Compound & Symmetry & Method & Result \\
\hline
HfNb$_5$ & Cmmm & r2SCAN & elastic constant (C44) 24.0 GPa; elastic constant (C55) 31.6 GPa; elastic constant (C66) 49.9 GPa \\
MnHPO$_3$ & P2$_1$/c & r2SCAN+U & elastic constant (C11) 86.8 GPa; elastic constant (C12) 47.6 GPa; elastic constant (C13) 43.8 GPa; elastic constant (C22) 83.8 GPa; elastic constant (C23) 38.1 GPa; elastic constant (C33) 118 GPa \\